Simulation summary

* CaBiCuSe3 (P2_1/m, No. 11): r²SCAN+rVV10 E_hull 60 meV/atom, cohesive energy (E_coh) 3.77 eV/atom, ρ_calc 6.18 g/cm3, formation enthalpy with spin-orbit coupling -0.889 eV/atom
* ordered Cs0.25Rb0.25Na0.5Br (P2/m, No. 10): r²SCAN+rVV10 Vzz(Cs) -8.40 ×10²¹ V/m², asymmetry parameter η of the Cs EFG tensor 0.23, modulus of the cesium nuclear quadrupole coupling e²Qq/h 0.696 MHz, highest NQR transition frequency for Cs 0.148 MHz, Vzz(Rb) -4.14 ×10²¹ V/m², asymmetry parameter η of the Rb EFG tensor 0.20
* BaMg2MnH8 (P4_2/mmc, No. 131): r2SCAN meta-GGA m*_DOS (electrons) 2.3 mₑ, effective density of states at the conduction band edge at 300 K 8.9e+19 cm^-3, energy separation to the next conduction band of the same spin 0.22 eV, mh 5.7 mₑ, hole DOS effective mass 4.6 mₑ, valence-band effective DOS at 300 K 2.4e+20 cm^-3
* C11H8F7N2O3PS (Pc): r²SCAN+rVV10 shifted to the HSE06 gap index of refraction at 25° to the a-axis for a wavelength of 589 nm 1.55, nb(589 nm) 1.77, refractive index (589 nm, 49° from c) 1.80
* Sc4Pt3In (P4/mmm, No. 123): r2SCAN meta-GGA Sc 3d orbital occupancy per atom 1.8, centre of gravity of the occupied Sc 3d states with respect to the Fermi energy -2.67 eV, Pt 5d orbital occupancy per atom 9.0, centre of gravity of the occupied Pt 5d states with respect to the Fermi energy -3.71 eV, In 5s orbital occupancy per atom 1.3, centre of gravity of the occupied In 5s states with respect to the Fermi energy -6.27 eV
* C12H13CuN3O6 (P-1, No. 2): r²SCAN+rVV10 shifted to the HSE06 gap calculated absorption onset energy minus bandgap 0.19 eV, direct absorption edge (α = 10 μm⁻¹) 2.61 eV, α_dir(589 nm) 0.00 per μm, ideal solar cell efficiency η (thickness L = 0.5 μm, direct absorption) 9.8 %
* CaO (Cmcm, No. 63): r²SCAN+SOC spin-orbit-induced spin splitting in the valence band 0.00 meV, coefficient α of the SOC-induced valence-band spin splitting 0.00 eV Å, spin-splitting energy ΔE (CB) 0.00 meV, conduction-band spin-splitting constant α 0.00 eV Å
* La3Ir2In4 (P-6): r2SCAN meta-GGA volume-normalized absorption cross section of a small nanosphere in water (400–700 nm) 15 μm²/μm³, volume-normalized absorption cross section of a small nanosphere in water (700–1350 nm) 5.6 μm²/μm³
* In(SeO3)F (P2_1/m, No. 11): HSE06 hybrid DFT calculated minimum direct band gap 5.18 eV, calculated SOC-corrected band gap 4.46 eV
* (H3O)Sc(H5O2)F5·2H2O (Pc): r²SCAN+SOC r²SCAN energy gap with spin-orbit interaction 6.64 eV
* Cu4GaTe5 (R3m, No. 160): r²SCAN+rVV10 average interband dielectric loss factor ε″ over the 800–2500 nm band 17
* Ni2SbAs3 (Pm): r2SCAN meta-GGA Re(ε) at 633 nm 8.9, imaginary dielectric function ε2(633 nm) 34